PtNiCuO$_4$ (space group #91) by r²SCAN+U (remark: the magnetic order is undecided) → maximum on-site magnetic moment 1.62 Bohr magnetons, magnetisation μ$_{0M}$ 0.16 T, spin polarization ratio at the Fermi energy (absolute value) 100 %
FeGeS$_2$ (space group #81) by r²SCAN+rVV10 (remark: the magnetic order is undecided) → maximum on-site magnetic moment 3.12 Bohr magnetons, magnetisation μ$_{0M}$ 0.00 T, spin polarization ratio at the Fermi energy (absolute value) 0.00 %, ferromagnetic stabilization energy relative to the lowest competing magnetic order -179 meV per magnetic atom
Fe$_4$AgLaCa$_2$O$_{12}$ (space group #155) by r2SCAN (remark: the magnetic order is undecided) → maximum on-site magnetic moment 3.18 Bohr magnetons, magnetisation μ$_{0M}$ 0.85 T, spin polarization ratio at the Fermi energy (absolute value) 15 %, ferromagnetic stabilization energy relative to the lowest competing magnetic order 0.6 meV per magnetic atom
FeSr$_3$N$_3$ (space group #176) by r2SCAN → maximum on-site magnetic moment 1.70 Bohr magnetons, magnetisation μ$_{0M}$ 0.00 T, spin polarization ratio at the Fermi energy (absolute value) 0.00 %, ferromagnetic stabilization energy relative to the lowest competing magnetic order -61.3 meV per magnetic atom